{"formula": "(110)-oriented CuCl surface", "case": "reaction Cu(hfac)* → Cu vacancy + Cu(hfac)(g) at a top Cu atom (originally bonded to 3 Cl), 1.60 nm² surface cell", "xc": "HSE06-D3(BJ)//r²SCAN+rVV10", "remark": "not checked against measurements; the whole slab distorted, so it may not be the real surface", "desorption energy of the etch product [eV]": 2.01}